DFT results

Formula & Symmetry & Case & Theory & Remark & Result \\
\hline
cubic ordered AlSb$_{0.125}$As$_{0.875}$ & F$\bar{4}$3m, no. 216 & Nb replacing Al, an ordered alloy, on the 16e site with 4 As neighbours at a mean 2.48 Å & r2SCAN & - & Q$_{Bader}$(Nb), q = +2 1.49 e; Q$_{Bader}$(Nb), q = +1 1.39 e; Q$_{Bader}$(Nb), q = 0 1.25 e \\
Mo-site Nb next to a S-site Cl in an unsupported 2H-MoS$_{2}$ monolayer & - & - & HSE06 & such sites, shapes and spins missed their lab check & Bader net charge on niobium in charge state -1 1.71 e; d$_{NN}$(Cl–Nb), q = -1 2.51 Å; Bader net charge on chlorine in charge state -1 -0.58 e \\